Q: What does RPBE//r²SCAN+rVV10 give for the reaction O-SiMe3* + Sn(NMe2)4 → O-Sn(NMe2)3* + SiMe3(NMe2) (inhibitor's displacement; following O-H* + SiMe3(NMe2) → O-SiMe3* + HNMe2; the grafted Si is bonded to one O of the surface) on α-cristobalite SiO2(101) terminated by 4.9 non-geminal single silanol groups per nm² (1.63 nm² surface cell) (remark: not checked against measurements; includes a rearrangement after desorption)?
A: The energy cost of desorbing the gaseous product from the surface is -2.14 eV.

Task: estimate the RPBE//r²SCAN+rVV10 result for the reaction H* + H* → H2(g) (recombinative desorption; both atoms leave one Si atom) with both atoms from the first of two neighbouring top atoms that aren't dimerised (SiH-H and SiH-H) on H-covered Si(001)-2×1 (2.36 nm² cell) (remark: not checked against measurements; includes a rearrangement after desorption).
Answer: energy cost of desorbing the gaseous product from the surface -0.42 eV